| compound | symmetry | theory | remark | result |
|---|---|---|---|---|
| KCu2BiCl6 | No. 148 | DFT (r2SCAN) | doubtful | hole conductivity effective mass (directional harmonic mean) 3.056 m₀ |
| ordered RbCaP0.5As0.5 | No. 99 | DFT-PBEsol | - | hole conductivity effective mass (directional harmonic mean) 1.034 m₀; arithmetic mean of the Voigt and Reuss shear moduli 11.99 GPa; Hill Young's modulus EH 30.80 GPa; elastic modulus C11 49.55 GPa; elastic modulus C12 5.34 GPa |
| CsScBiH | No. 156 | DFT (r2SCAN) | doubtful | hole conductivity effective mass (directional harmonic mean) 2.248 m₀ |
| ordered Cs0.5Rb0.5HCl2 | No. 97 | mTASK | doubtful | hole conductivity effective mass (directional harmonic mean) 2.263 m₀ |
| ordered Ga0.375Al0.625Sb | No. 160 | DFT (r2SCAN) | - | hole conductivity effective mass (directional harmonic mean) 0.139 m₀ |
| MgTiIrGa | No. 216 | DFT (LDA) | - | hole conductivity effective mass (directional harmonic mean) 0.694 m₀; arithmetic mean of the Voigt and Reuss shear moduli 63.07 GPa; Hill Young's modulus EH 168.6 GPa; elastic modulus C11 202.1 GPa; elastic modulus C12 157.2 GPa |
| Au2ZnSiTe4 | No. 121 | MGGAC | - | hole conductivity effective mass (directional harmonic mean) 0.173 m₀ |
| InSiTe2S | No. 5 | rVV10 | doubtful: the gap is so narrow that the bands may be inverted | hole conductivity effective mass (directional harmonic mean) 0.484 m₀ |
| ZnGaAlSeS2Te | No. 1 | r2SCAN+SOC | doubtful | hole conductivity effective mass (directional harmonic mean) 0.831 m₀ |
| LaScSe3 | No. 62 | mBEEF | - | hole conductivity effective mass (directional harmonic mean) 0.430 m₀ |
| ordered Mg0.5Cd0.25Zn0.25Te | No. 160 | DFT-PBEsol | - | hole conductivity effective mass (directional harmonic mean) 0.280 m₀; arithmetic mean of the Voigt and Reuss shear moduli 14.00 GPa; Hill Young's modulus EH 37.61 GPa; elastic modulus C11 61.77 GPa; elastic modulus C12 29.78 GPa |
| In5P4Sb | Imm2 | DFT (r2SCAN) | - | hole conductivity effective mass (directional harmonic mean) 0.307 m₀ |
| LiAgS | No. 216 | M11-L | - | hole conductivity effective mass (directional harmonic mean) 0.438 m₀ |
| Be3ZnS2Se2 | No. 160 | TM | - | hole conductivity effective mass (directional harmonic mean) 0.457 m₀ |
| LaZrTaO6 | P-31c | MVS | - | hole conductivity effective mass (directional harmonic mean) 1.951 m₀ |
| Y2AsPSe8 | C2 | r2SCAN+D3(BJ) | - | hole conductivity effective mass (directional harmonic mean) 1.443 m₀; arithmetic mean of the Voigt and Reuss shear moduli 13.93 GPa; Hill Young's modulus EH 37.09 GPa; Hill-averaged Poisson ratio 0.331; speed of sound (longitudinal, polycrystalline) 3.394 km s⁻¹ |
| ordered Ge0.7Si0.3 | No. 44 | DFT (r2SCAN) | - | hole conductivity effective mass (directional harmonic mean) 0.125 m₀ |
| PtSn3S8 | R-3m | GAM | - | hole conductivity effective mass (directional harmonic mean) 1.567 m₀ |
| Ba2LaO3F | No. 129 | DFT-PBEsol | - | hole conductivity effective mass (directional harmonic mean) 1.288 m₀ |
| MgAgAlTe3 | No. 8 | DFT-PBEsol | doubtful | hole conductivity effective mass (directional harmonic mean) 0.606 m₀ |
| RbTlSiSe3 | No. 1 | DFT (LDA) | - | hole conductivity effective mass (directional harmonic mean) 1.323 m₀ |
| LaRhH6 | No. 166 | DFT-PBEsol | - | hole conductivity effective mass (directional harmonic mean) 0.388 m₀; arithmetic mean of the Voigt and Reuss shear moduli 48.01 GPa; Hill Young's modulus EH 117.8 GPa; elastic modulus C11 153.5 GPa; elastic modulus C12 40.31 GPa |
| KNbO2 | No. 160 | DFT (r2SCAN) | - | hole conductivity effective mass (directional harmonic mean) 0.604 m₀ |
| RbKMgCl4 | No. 107 | OFR2 | - | hole conductivity effective mass (directional harmonic mean) 2.288 m₀ |